First-principles data

A silicon–oxygen divacancy in low quartz (silica) (charge -1, spin 1/2, about C1 symmetry, nucleus: O with 2 Si at 1.67 Å, part of the defect, 2.77 Å from the atom with the most spin) was studied in HSE06, where its ¹⁷O A-tensor eigenvalue of smallest magnitude equals 0.66 MHz, its principal component of A(¹⁷O) with the second-largest magnitude equals 1.20 MHz, its ¹⁷O principal hyperfine coupling constant (largest in magnitude) equals 1.52 MHz and its A_iso^core(¹⁷O) equals -0.03 MHz.
H at an interstitial site adjacent to an O vacancy in monoclinic hafnium oxide (charge -2, spin 1/2, on the O site with 4 Hf at a mean 2.20 Å, about C1 symmetry, nucleus: O with 4 Hf at 2.06 to 2.31 Å and 1 H at 2.21 Å, 4.02 Å from the atom with the most spin) was studied in HSE06, where its ¹⁷O A-tensor eigenvalue of smallest magnitude equals -4.57 MHz, its principal component of A(¹⁷O) with the second-largest magnitude equals -4.63 MHz, its ¹⁷O principal hyperfine coupling constant (largest in magnitude) equals -13.1 MHz and its A_iso^core(¹⁷O) equals 1.41 MHz.